Relaxed structures from a DFT study of these cases:
- an O vacancy with added H near the interface of Al2O3 on Ga-terminated GaAs(001)
- an O vacancy near the interface of Al2O3 on Ga-terminated GaAs(001)

They can include metastable forms and reference structures, such as a clean host or a free molecule. Learned potentials proposed many of the starting structures, and made any amorphous part.

A periodic cell (Al56As48Ga56H3O95, charge +1), relaxed in r2SCAN:
258
Lattice="11.3358 0 0 0 11.3358 0 -0.0466 0.1965 31.2178" pbc="T T T"
O 1.786 4.11 0.221
Ga 8.666 8.67 0.188
Ga 8.18 2.712 0.286
Ga 5.798 5.465 0.349
Ga 2.572 8.815 0.263
Ga 0.129 11.25 0.329
Ga 5.27 0.461 0.51
Ga 2.867 2.907 0.995
As 9.823 4.275 1.393
As 1.265 7.138 1.484
As 7.058 7.243 1.487
As 4.103 10.049 1.719
As 9.892 10.051 1.744
As 1.338 1.334 1.914
As 6.967 1.443 1.89
As 4.374 4.426 1.983
Ga 8.46 5.723 2.931
Ga 11.222 2.951 3.015
Ga 5.607 8.592 3.018
Ga 2.697 5.837 3.06
Ga 11.297 8.524 3.062
Ga 8.451 0.027 3.217
Ga 2.782 11.345 3.307
Ga 5.706 2.948 3.356
As 9.849 7.115 4.449
As 9.845 1.55 4.519
As 1.329 4.339 4.461
As 4.163 7.219 4.477
As 6.997 9.942 4.541
As 4.201 1.496 4.626
As 7.138 4.423 4.581
As 1.32 9.918 4.587
Ga 11.259 0.089 5.926
Ga 11.268 5.741 5.915
Ga 5.593 5.793 5.91
Ga 8.444 8.522 5.922
Ga 5.623 0.063 5.997
Ga 2.738 2.938 5.954
Ga 8.477 2.943 5.99
Ga 2.781 8.572 5.988
As 4.189 4.359 7.331
As 9.849 9.988 7.324
As 1.337 1.492 7.361
As 7.04 1.515 7.37
As 9.883 4.345 7.387
As 1.346 7.15 7.361
As 7.007 7.162 7.37
As 4.187 9.997 7.391
Ga 2.763 0.08 8.792
Ga 8.458 0.075 8.758
Ga 5.592 2.931 8.768
Ga 11.267 2.906 8.792
Ga 8.428 5.738 8.786
Ga 2.782 5.759 8.77
Ga 5.608 8.589 8.8
Ga 11.274 8.596 8.773
As 4.19 1.5 10.184
As 9.852 1.476 10.207
As 1.364 4.333 10.154
As 7.009 4.328 10.213
As 4.173 7.188 10.208
As 9.837 7.183 10.176
As 1.353 9.999 10.226
As 7.043 10.018 10.174
Ga 11.29 5.765 11.544
Ga 5.632 0.084 11.59
Ga 2.747 2.913 11.569
Ga 8.401 2.861 11.624
Ga 5.602 5.786 11.615
Ga 8.432 8.603 11.608
Ga 11.281 0.092 11.65
Ga 2.77 8.589 11.677
As 4.141 4.343 12.948
As 9.888 4.314 12.917
As 1.37 1.535 13.048
As 1.32 7.126 13.046
As 6.98 7.252 13.04
As 4.25 10.036 13.039
As 9.869 9.976 13.048
As 6.986 1.457 13.097
Ga 8.479 5.76 14.236
Ga 2.878 0.166 14.426
Ga 5.481 2.946 14.394
Ga 11.267 2.985 14.432
Ga 2.765 5.696 14.436
Ga 11.301 8.591 14.49
Ga 8.426 11.317 14.489
Ga 5.543 8.61 14.588
As 6.982 4.442 15.57
As 9.861 1.494 15.795
As 9.826 7.046 15.813
As 1.573 9.976 15.771
As 4.004 7.176 15.885
As 4.109 1.651 15.983
As 1.346 4.318 15.952
As 7.079 9.959 16.081
Ga 8.208 2.892 16.878
Ga 0.216 0.202 16.965
Ga 5.622 5.814 17.043
Ga 5.799 0.399 17.209
Ga 0.151 5.985 17.309
Ga 8.208 8.032 17.329
Ga 2.372 2.731 17.592
Ga 2.654 8.559 17.634
O 6.972 1.788 17.886
O 6.669 7.161 17.946
O 0.906 7.682 17.896
H 5.035 4.762 18.066
O 1.28 1.253 18.186
O 8.688 3.701 18.448
O 11.153 10.428 18.427
O 4.306 8.394 18.641
O 4.777 11.221 18.683
Al 11.118 8.719 18.798
O 11.243 5.098 18.922
O 9.435 8.027 18.851
O 2.814 3.892 19.007
O 2.296 9.993 19.212
Al 7.54 2.448 19.489
Al 5.826 7.635 19.526
Al 1.113 11.307 19.544
Al 10.019 3.882 19.659
Al 3.986 9.756 19.762
Al 5.21 0.785 20.089
O 6.384 3.79 20.092
Al 4.389 4.046 20.069
Al 1.38 4.755 20.1
O 4.945 6.09 20.239
O 6.919 0.761 20.314
O 9.13 2.315 20.304
O 0.333 3.177 20.34
O 1.884 6.596 20.272
O 7.354 6.93 20.395
O 6.071 9.313 20.443
Al 8.893 7.703 20.56
O -0.01 8.608 20.584
O 4.357 2.229 20.68
Al 7.228 5.221 20.795
O 10.905 11.285 20.782
O 9.042 4.917 20.854
O 1.86 0.9 21.003
Al 3.468 6.708 21.023
O 8.74 9.375 21.127
O 3.798 8.465 21.158
Al 7.337 10.513 21.182
O 4.283 11.016 21.186
Al 9.747 1.137 21.343
O 3.116 4.668 21.279
Al 0.579 7.077 21.396
Al 10.413 9.804 21.586
Al 0.909 2.232 21.66
O 0.329 5.291 21.66
Al 3.397 1.189 21.81
O 9.905 7.137 22.025
O 8.566 0.267 22.222
Al 4.993 9.318 22.206
Al 10.003 5.264 22.369
O 6.768 5.242 22.53
O 10.784 1.847 22.616
O 2.163 2.77 22.824
O 6.465 10.361 22.828
O 3.536 6.568 22.916
Al 2.987 4.508 23.035
O 1.039 7.695 23.018
O 6.014 7.91 23.019
O 6.68 2.153 23.27
O 9.038 3.86 23.303
Al 5.376 6.218 23.286
O 10.729 9.69 23.344
O 3.988 0.887 23.462
Al 7.256 3.831 23.497
O 4.644 4.396 23.644
O 3.708 9.435 23.597
Al 7.638 0.414 23.727
Al 10.629 7.631 23.79
Al 2.634 7.944 23.786
Al 9.858 2.461 23.987
O 10.617 5.835 24.02
Al 7.098 8.955 24.024
O 1.502 0.697 24.278
Al 5.328 1.671 24.275
Al 0.387 10.688 24.452
Al 3.073 10.916 24.457
Al 1.55 2.588 24.606
O 2.029 4.464 24.572
O 8.81 7.889 24.591
O 8.196 10.265 24.591
O 8.773 1.409 24.829
O 11.168 3.086 24.958
O 1.733 9.674 25.012
O 5.322 6.327 25.059
O 6.401 0.544 25.203
O 6.894 4.292 25.17
Al 5.048 4.488 25.424
Al 10.895 4.806 25.378
Al 9.457 9.448 25.445
O 2.339 7.194 25.479
O 4.726 2.687 25.558
H 7.284 6.243 25.603
O 10.976 8.075 25.624
O 6.046 9.053 25.559
O 10.626 10.772 25.81
O 3.964 11.431 25.94
Al 2.251 5.472 26.036
Al 1.317 8.451 26.241
O 9.396 5.135 26.313
Al 5.728 7.486 26.272
Al 7.823 1.059 26.396
O 2.042 2.325 26.37
Al 9.185 7.187 26.419
Al 5.615 10.594 26.367
O 7.387 6.684 26.475
Al 3.717 1.761 26.618
O 3.788 4.904 26.641
O 0.617 5.248 26.741
Al 7.711 4.39 26.763
O 7.921 2.671 27.055
O 8.919 8.936 27.062
Al 10.563 11.048 27.549
O 4.64 7.278 27.601
O 6.726 11.445 27.593
O 6.134 4.648 27.709
O 9.115 0.652 27.804
Al 0.873 2.284 27.767
O 2.079 9.014 27.757
O 4.802 9.86 27.834
O 0.714 0.538 28.009
O 10.675 3.14 27.98
O 9.884 6.896 28.025
Al 10.402 5.157 28.098
O 4.359 1.671 28.236
Al 4.503 5.577 28.254
Al 9.048 2.545 28.433
Al 3.724 8.561 28.405
O 11.018 9.671 28.519
O 8.595 4.469 28.658
Al 9.642 8.549 28.792
Al 4.787 11.296 28.815
Al 1.417 10.343 28.943
O 2.976 5.456 29.028
O 1.874 2.853 29.101
Al 7.679 11.412 29.227
Al 6.944 4.82 29.288
O 3.003 11.3 29.314
Al 3.132 1.729 29.554
O 0.08 5.328 29.582
O 5.644 5.958 29.73
O 8.416 9.798 29.704
Al 1.716 4.598 29.769
O 8.287 1.803 29.884
O 3.523 8.51 30.081
O 6.003 11.424 30.085
H 10.792 0.942 30.386
O 9.79 7.711 30.482
O 1.168 10.127 30.72
O 6.928 4.195 30.913
O 3.956 1.975 31.062
Ga 10.864 6.246 31.161

A periodic cell (Al56As48Ga56H3O95, charge +1), relaxed in r2SCAN:
258
Lattice="11.3358 0 0 0 11.3358 0 -0.0466 0.1965 31.2178" pbc="T T T"
O 1.862 4.164 0.202
Ga 8.666 8.69 0.175
Ga 2.567 8.812 0.249
Ga 8.173 2.734 0.281
Ga 0.122 11.251 0.321
Ga 5.783 5.477 0.352
Ga 5.273 0.467 0.515
Ga 2.886 2.919 0.986
As 9.818 4.286 1.394
As 1.261 7.142 1.484
As 7.055 7.256 1.477
As 4.097 10.051 1.708
As 9.893 10.054 1.746
As 1.338 1.353 1.893
As 6.971 1.452 1.89
As 4.381 4.431 2.001
Ga 8.455 5.737 2.926
Ga 11.221 2.958 3.011
Ga 5.604 8.599 3.011
Ga 2.693 5.84 3.06
Ga 11.297 8.53 3.061
Ga 8.452 0.033 3.214
Ga 2.776 0.021 3.291
Ga 5.714 2.951 3.364
As 9.847 7.122 4.448
As 9.847 1.556 4.517
As 1.326 4.344 4.462
As 4.162 7.226 4.474
As 6.995 9.948 4.537
As 4.199 1.498 4.622
As 7.143 4.432 4.584
As 1.322 9.929 4.582
Ga 11.26 0.094 5.925
Ga 11.265 5.747 5.914
Ga 5.591 5.799 5.908
Ga 8.441 8.529 5.92
Ga 5.621 0.067 5.994
Ga 2.737 2.942 5.951
Ga 8.48 2.949 5.99
Ga 2.781 8.581 5.983
As 4.188 4.364 7.329
As 9.848 9.993 7.322
As 1.337 1.497 7.362
As 7.039 1.52 7.367
As 9.884 4.35 7.39
As 1.346 7.157 7.357
As 7.006 7.167 7.37
As 4.187 10.001 7.392
Ga 2.762 0.084 8.792
Ga 8.456 0.08 8.755
Ga 5.592 2.934 8.766
Ga 11.267 2.909 8.793
Ga 8.426 5.742 8.785
Ga 2.78 5.764 8.767
Ga 5.607 8.592 8.8
Ga 11.273 8.6 8.77
As 4.189 1.504 10.184
As 9.85 1.479 10.207
As 1.364 4.337 10.155
As 7.009 4.33 10.213
As 4.172 7.19 10.207
As 9.836 7.186 10.176
As 1.352 10.001 10.225
As 7.043 10.021 10.175
Ga 11.287 5.767 11.545
Ga 5.631 0.088 11.589
Ga 11.28 0.094 11.649
Ga 2.746 2.915 11.569
Ga 8.399 2.863 11.625
Ga 5.6 5.787 11.614
Ga 8.431 8.605 11.607
Ga 2.769 8.59 11.676
As 9.885 4.315 12.921
As 1.369 1.536 13.048
As 4.14 4.345 12.951
As 1.319 7.127 13.047
As 6.979 7.252 13.039
As 4.249 10.038 13.039
As 9.868 9.978 13.049
As 6.984 1.46 13.099
Ga 8.473 5.758 14.24
Ga 2.875 0.165 14.427
Ga 5.478 2.947 14.398
Ga 11.266 2.983 14.434
Ga 2.763 5.697 14.437
Ga 11.299 8.591 14.49
Ga 8.425 11.318 14.488
Ga 5.545 8.612 14.584
As 6.975 4.443 15.58
As 9.859 1.494 15.798
As 9.825 7.045 15.813
As 1.573 9.973 15.771
As 4.005 7.179 15.883
As 4.107 1.649 15.988
As 1.349 4.314 15.956
As 7.08 9.956 16.079
Ga 8.203 2.89 16.883
Ga 0.213 0.198 16.964
Ga 5.618 5.821 17.053
Ga 5.797 0.392 17.207
Ga 0.148 5.978 17.307
Ga 8.207 8.029 17.33
Ga 2.37 2.727 17.6
Ga 2.657 8.549 17.631
O 6.968 1.781 17.889
O 0.909 7.671 17.895
O 6.67 7.163 17.956
H 5.022 4.79 18.095
O 1.276 1.248 18.188
O 11.151 10.419 18.422
O 8.681 3.697 18.455
O 4.304 8.378 18.654
O 4.777 11.208 18.682
O 9.437 8.017 18.847
Al 11.117 8.709 18.79
O 11.239 5.086 18.921
O 2.81 3.882 19.028
O 2.292 9.987 19.213
Al 7.539 2.435 19.492
Al 5.837 7.635 19.541
Al 1.108 11.301 19.542
Al 10.017 3.871 19.664
Al 3.978 9.746 19.767
Al 5.215 0.771 20.087
O 6.379 3.78 20.096
Al 4.388 4.024 20.086
Al 1.371 4.747 20.097
O 6.922 0.751 20.318
O 9.13 2.304 20.303
O 0.333 3.167 20.345
O 4.966 6.103 20.292
O 1.89 6.581 20.274
O 7.369 6.918 20.401
O 6.077 9.303 20.453
Al 8.905 7.698 20.562
O -0.018 8.588 20.576
O 4.358 2.214 20.685
Al 7.233 5.209 20.793
O 10.908 11.281 20.773
O 9.044 4.899 20.865
O 1.859 0.891 21.004
Al 3.466 6.715 21.033
O 8.746 9.371 21.117
O 3.791 8.47 21.168
Al 7.342 10.504 21.194
O 4.288 11.005 21.182
Al 9.751 1.13 21.345
O 3.141 4.669 21.306
Al 0.581 7.068 21.395
Al 10.419 9.798 21.577
Al 0.91 2.222 21.666
O 0.327 5.284 21.653
Al 3.397 1.167 21.806
O 9.897 7.128 22.042
O 8.573 0.258 22.222
Al 5.008 9.311 22.21
Al 10.006 5.255 22.378
O 6.759 5.208 22.53
O 10.784 1.841 22.621
O 2.166 2.758 22.834
O 6.476 10.345 22.843
O 3.548 6.592 22.942
O 1.047 7.679 23.009
O 6.022 7.895 23.002
Al 2.968 4.496 23.055
Al 5.363 6.212 23.207
O 6.662 2.135 23.285
O 9.035 3.845 23.316
O 10.748 9.68 23.317
O 3.977 0.85 23.455
Al 7.259 3.795 23.499
O 3.735 9.424 23.602
Al 7.679 0.334 23.749
O 4.623 4.462 23.699
Al 10.644 7.61 23.805
Al 2.623 7.968 23.794
Al 9.854 2.443 24
O 10.637 5.816 24.017
Al 7.129 8.877 24.058
O 1.492 0.683 24.296
Al 5.343 1.564 24.271
Al 0.371 10.666 24.457
Al 3.07 10.891 24.452
Al 1.536 2.57 24.617
O 2.006 4.451 24.577
O 8.259 10.18 24.555
O 8.749 7.792 24.679
O 8.772 1.378 24.832
O 11.159 3.069 24.973
O 5.628 6.358 25.048
O 1.748 9.658 24.981
H 6.514 5.908 25.058
O 6.434 0.478 25.207
O 6.866 4.28 25.171
Al 5.037 4.336 25.448
Al 10.891 4.797 25.385
O 4.706 2.592 25.534
O 2.337 7.192 25.475
Al 9.475 9.37 25.502
O 10.999 8.137 25.571
O 6.127 8.995 25.625
O 10.615 10.755 25.823
O 3.981 11.375 25.934
Al 2.243 5.476 26.035
Al 1.316 8.457 26.231
O 9.412 5.135 26.322
Al 7.816 1.115 26.415
O 2.044 2.315 26.378
Al 5.648 10.549 26.388
Al 9.019 7.092 26.501
Al 5.954 7.459 26.471
Al 3.694 1.688 26.618
O 3.821 4.948 26.551
O 0.625 5.227 26.743
Al 7.673 4.543 26.796
O 7.382 6.521 26.873
O 7.924 2.75 27.017
O 8.876 8.897 27.098
O 4.634 7.257 27.575
Al 10.553 11.08 27.551
O 6.709 11.477 27.609
O 2.082 9.026 27.74
O 9.1 0.687 27.795
Al 0.863 2.3 27.777
O 6.025 4.515 27.753
O 4.83 9.835 27.856
O 0.713 0.553 28.011
O 10.669 3.162 27.992
O 9.981 6.913 28.001
Al 10.431 5.172 28.088
O 4.346 1.654 28.228
Al 4.488 5.552 28.229
Al 9.016 2.615 28.419
Al 3.721 8.54 28.39
O 11.012 9.692 28.507
O 8.56 4.502 28.67
Al 9.661 8.541 28.78
Al 4.807 11.29 28.817
O 2.908 5.452 28.893
Al 1.415 10.344 28.934
O 1.87 2.845 29.115
Al 7.687 11.441 29.235
Al 6.891 4.805 29.289
O 3.011 11.283 29.311
Al 3.128 1.713 29.554
O 0.073 5.314 29.598
Al 1.714 4.602 29.748
O 5.587 5.943 29.731
O 8.427 9.83 29.709
O 8.276 1.84 29.872
O 3.497 8.476 30.064
O 6.011 11.433 30.096
H 10.775 0.938 30.382
O 9.782 7.716 30.473
O 1.163 10.129 30.711
O 6.91 4.213 30.928
O 3.96 1.974 31.056
Ga 10.856 6.254 31.158

A periodic cell (Al56As48Ga56H3O95, net moment 1 μB), relaxed in r2SCAN:
258
Lattice="11.3358 0 0 0 11.3358 0 -0.0466 0.1965 31.2178" pbc="T T T"
Ga 8.663 8.697 0.17
Ga 2.571 8.819 0.245
Ga 8.159 2.744 0.268
O 1.726 4.084 0.264
Ga 5.791 5.502 0.325
Ga 0.128 11.253 0.322
Ga 5.266 0.47 0.505
Ga 2.86 2.904 0.997
As 9.813 4.29 1.39
As 1.257 7.15 1.481
As 7.06 7.264 1.49
As 4.1 10.053 1.714
As 9.892 10.057 1.747
As 1.334 1.33 1.923
As 6.964 1.46 1.885
As 4.368 4.444 1.961
Ga 8.457 5.739 2.922
Ga 11.218 2.963 2.999
Ga 2.693 5.843 3.046
Ga 5.608 8.602 3.011
Ga 11.294 8.532 3.059
Ga 8.448 0.042 3.206
Ga 5.699 2.967 3.338
Ga 2.782 11.345 3.306
As 9.845 1.56 4.515
As 1.327 4.347 4.456
As 9.848 7.122 4.451
As 4.162 7.225 4.472
As 6.997 9.955 4.538
As 4.202 1.506 4.619
As 7.134 4.432 4.576
As 1.32 9.921 4.592
Ga 11.259 0.097 5.921
Ga 2.737 2.945 5.945
Ga 11.268 5.747 5.911
Ga 5.591 5.801 5.903
Ga 8.443 8.532 5.917
Ga 5.624 0.075 5.99
Ga 8.474 2.951 5.982
Ga 2.783 8.575 5.985
As 4.19 4.365 7.328
As 9.851 9.994 7.323
As 1.338 1.498 7.36
As 7.041 1.522 7.37
As 9.883 4.35 7.386
As 1.348 7.154 7.362
As 7.007 7.168 7.368
As 4.189 10.003 7.389
Ga 2.764 0.085 8.79
Ga 8.46 0.081 8.756
Ga 5.594 2.937 8.766
Ga 11.268 2.911 8.791
Ga 8.429 5.744 8.783
Ga 2.785 5.763 8.769
Ga 5.609 8.595 8.798
Ga 11.276 8.601 8.77
As 4.194 1.505 10.183
As 9.855 1.479 10.208
As 1.368 4.335 10.155
As 7.013 4.331 10.214
As 4.176 7.191 10.209
As 9.84 7.186 10.176
As 1.356 10.002 10.226
As 7.047 10.021 10.175
Ga 11.295 5.769 11.544
Ga 5.636 0.088 11.59
Ga 2.752 2.916 11.571
Ga 8.404 2.864 11.627
Ga 5.606 5.788 11.618
Ga 8.435 8.605 11.609
Ga 11.285 0.094 11.653
Ga 2.773 8.591 11.679
As 9.895 4.316 12.917
As 1.377 1.536 13.049
As 4.146 4.345 12.953
As 1.324 7.127 13.049
As 6.986 7.253 13.041
As 4.255 10.038 13.039
As 6.991 1.458 13.1
As 9.873 9.976 13.052
Ga 8.486 5.76 14.239
Ga 2.885 0.166 14.431
Ga 5.488 2.947 14.401
Ga 11.275 2.987 14.435
Ga 2.773 5.701 14.444
Ga 11.304 8.588 14.498
Ga 8.43 11.314 14.496
Ga 5.546 8.609 14.592
As 6.992 4.443 15.573
As 9.87 1.493 15.794
As 9.832 7.041 15.821
As 1.58 9.973 15.772
As 4.002 7.191 15.89
As 4.117 1.647 15.988
As 1.355 4.316 15.956
As 7.083 9.952 16.087
Ga 8.222 2.894 16.884
Ga 0.221 0.197 16.967
Ga 5.617 5.817 17.037
Ga 5.809 0.396 17.221
Ga 0.159 5.977 17.324
Ga 8.207 8.017 17.343
Ga 2.375 2.723 17.603
Ga 2.646 8.584 17.673
O 6.996 1.775 17.877
O 0.904 7.681 17.896
H 5.019 4.752 18.024
O 6.667 7.15 17.956
O 1.283 1.241 18.187
O 11.16 10.413 18.418
O 8.703 3.69 18.454
O 4.313 8.4 18.638
O 4.784 11.233 18.69
Al 11.11 8.707 18.807
O 11.244 5.087 18.928
O 9.432 8.002 18.862
O 2.818 3.882 19.004
O 2.314 9.988 19.209
Al 7.539 2.431 19.492
Al 5.81 7.622 19.537
Al 1.109 11.293 19.553
Al 10.017 3.882 19.687
Al 4.011 9.753 19.784
Al 5.205 0.789 20.11
O 6.374 3.774 20.053
Al 4.373 4.042 20.081
Al 1.367 4.753 20.133
O 4.911 6.058 20.21
O 6.917 0.754 20.315
O 9.116 2.322 20.33
O 1.871 6.596 20.283
O 0.329 3.166 20.352
O 7.33 6.916 20.413
O 6.07 9.307 20.438
Al 8.876 7.689 20.575
O 0.013 8.625 20.578
O 4.346 2.23 20.7
Al 7.21 5.196 20.784
O 10.886 11.291 20.766
O 9.027 4.933 20.859
O 1.851 0.881 21.006
Al 3.457 6.693 21.036
O 8.739 9.37 21.108
O 3.827 8.444 21.158
Al 7.331 10.501 21.202
O 4.278 11.014 21.186
O 3.075 4.654 21.278
Al 9.729 1.131 21.361
Al 0.561 7.08 21.409
Al 10.411 9.802 21.584
Al 0.89 2.205 21.672
O 0.294 5.29 21.66
Al 3.383 1.18 21.827
O 9.939 7.172 22.021
O 8.557 0.244 22.231
Al 5.017 9.27 22.243
Al 9.962 5.282 22.407
O 6.674 5.147 22.488
O 10.771 1.827 22.633
O 2.153 2.741 22.825
O 6.466 10.318 22.845
O 3.536 6.555 22.913
Al 2.952 4.479 23.036
O 1.059 7.689 23.018
O 6.031 7.858 23.037
O 6.662 2.093 23.263
O 9.015 3.82 23.299
Al 5.357 6.175 23.33
H 8.256 6.157 23.33
O 10.755 9.694 23.323
O 3.979 0.848 23.467
Al 7.227 3.773 23.499
O 4.591 4.366 23.643
O 3.726 9.405 23.607
Al 7.65 0.347 23.76
Al 10.674 7.636 23.831
Al 2.649 7.921 23.799
Al 9.842 2.443 24.011
O 10.647 5.836 24.032
Al 7.125 8.865 24.087
O 1.489 0.69 24.292
Al 5.327 1.613 24.287
Al 0.377 10.672 24.478
Al 3.076 10.892 24.467
Al 1.53 2.57 24.621
O 2.001 4.446 24.566
O 8.239 10.191 24.573
O 8.777 7.821 24.691
O 8.753 1.389 24.848
O 11.15 3.08 24.972
O 1.759 9.69 25.023
O 6.813 4.209 25.144
O 5.292 6.278 25.085
O 6.413 0.491 25.218
Al 4.999 4.447 25.418
Al 10.875 4.806 25.4
O 4.686 2.64 25.538
O 2.325 7.184 25.477
Al 9.474 9.391 25.514
O 11.02 8.178 25.58
O 6.104 8.955 25.625
O 10.603 10.784 25.831
Al 2.238 5.462 26.024
O 3.979 11.39 25.951
Al 1.335 8.464 26.242
O 9.39 5.13 26.328
Al 5.848 7.332 26.343
Al 7.787 1.15 26.426
O 2.027 2.307 26.383
Al 5.643 10.521 26.383
Al 8.963 7.098 26.505
Al 3.7 1.726 26.618
Al 7.603 4.569 26.701
O 3.745 4.859 26.656
O 0.621 5.236 26.75
O 7.338 6.504 26.812
O 7.92 2.783 27.042
O 8.869 8.911 27.105
O 4.608 7.23 27.589
Al 10.539 11.091 27.561
O 6.678 11.492 27.622
O 9.074 0.686 27.809
Al 0.863 2.3 27.782
O 6.049 4.529 27.791
O 2.088 9.014 27.765
O 4.829 9.834 27.862
O 0.703 0.555 28.028
O 10.674 3.161 27.997
O 9.945 6.916 27.999
Al 10.404 5.174 28.102
O 4.349 1.677 28.233
Al 4.505 5.534 28.266
Al 9.012 2.655 28.433
Al 3.745 8.533 28.402
O 11.007 9.698 28.514
O 8.631 4.515 28.752
Al 9.654 8.547 28.771
Al 4.829 11.311 28.786
Al 1.422 10.351 28.926
O 1.859 2.836 29.132
O 3.039 5.377 29.136
Al 7.692 11.455 29.227
Al 6.953 4.859 29.286
O 3.021 11.288 29.305
Al 3.134 1.717 29.549
O 0.101 5.345 29.589
O 5.688 6.036 29.729
O 8.424 9.841 29.72
Al 1.713 4.574 29.806
O 8.283 1.848 29.883
O 3.515 8.474 30.081
O 6.01 11.448 30.097
H 10.774 0.956 30.403
O 9.782 7.723 30.475
O 1.169 10.137 30.711
O 6.899 4.22 30.921
O 3.94 1.97 31.07
Ga 10.856 6.258 31.146
